At the HSE06 hybrid DFT level, RbTlNpBr<sub>6</sub> (space group P-31c) shows a calculated least direct gap of 2.70 eV.

According to r2SCAN meta-GGA, ZrNiIn<sub>5</sub> (space group P4/mmm) has an interband ε2 (0.5 eV) of 55, an interband ε2 (0.75 eV) of 44, an interband ε2 (1 eV) of 27, an interband ε2 (1.25 eV) of 26, an interband ε2 (1.5 eV) of 31 and an interband ε2 (2 eV) of 24.

According to r2SCAN meta-GGA, Ni2SmGe2 (space group I4/mmm) has a bulk modulus of 126 GPa.

According to HSE06 hybrid DFT, NaPaCl<sub>5</sub> (space group C2/c) has a calculated least direct gap of 3.32 eV.